| Compound | Case | Theory | Remark | Result |
|---|---|---|---|---|
| thermal ALD of CoAl on Al/Co-terminated CoAl(110) from Co(EtCp)2, then Al(CH3)2Cl, then H2 | doses: 10 Pa for 2 s then 100 Pa for 10 s then 100 Pa for 10 s, with 5 s purges | a mean-field microkinetic model on rev-vdW-DF2 (worse than guessing on published processes) | this model missed its lab check; the model has no sink for the precursor's carbon, so any that stays limits growth; self-limited growth, with solid C favoured | net Al growth per cycle (400 °C) 0.62 atoms/nm²; net Co growth per cycle (400 °C) 0.51 atoms/nm² |
| one H2O molecule on free-standing pristine monolayer InSe | - | RPBE-D3(0) on r2SCAN+rVV10 geometries | r2SCAN+rVV10 missed its lab check on the few such cases measured | adsorption energy (in its physisorption well, negative if bound) -0.130 eV |